First-principles data

r²SCAN+rVV10 run on bare TiN(100), reaction Ti(OiPr)4 → Ti(OiPr)3* + OiPr* (dissociative adsorption), 1.16 nm² cell (remark: this method missed its lab check on barriers; a structure isn't fully relaxed; crowded by its periodic images) finished: activation barrier (from the adsorbed state) = 1.73 eV, transition-state energy (relative to the separated reactants) = -2.78 eV, reverse barrier = 0.57 eV, overall barrier (largest rise from any state to a later one) = 1.73 eV
HSE06 run on tetragonal germania, Zn dopant on a Ge site, charge 0, spin 1, about Cs symmetry, nucleus: O with 2 Ge at 1.95 to 1.97 Å and 1 Zn at 2.09 Å, with the most spin finished: net p spin on the atom (in its PAW sphere) = 0.697 electrons
HSE06 on r²SCAN geometries run on Pmc21 MgZnO2 doped with 1.3×10^21 cm^-3 Ga on Zn sites (6.25% substitution), atomically ordered alloy, neutral dopants on a regular lattice, r2SCAN cell of the dopant-free crystal, SOC off (remark: this method missed its lab check) finished: theoretical change in the band gap on doping (between the host-like band edges) = -0.213 eV
r²SCAN ΔSCF on r²SCAN+rVV10 geometries run on bare monoclinic-phase HfO2 (-111) substrate, surface Hf atom (bonded to 6 O, and to O of the adsorbate; 1.1 Å below the adsorbate-free surface's top heavy atom) beside intact adsorbed SiMe3(OMe), surface coverage 0.76 nm⁻² (remark: its lab check passed, but had no case like this; its calibration, in a metal, may not carry over; less sure for a transition metal in a compound) finished: core-level Hf 4f7/2 binding energy (from the vacuum level of the adsorbate-free surface, calibrated to one measured line) = 21.90 eV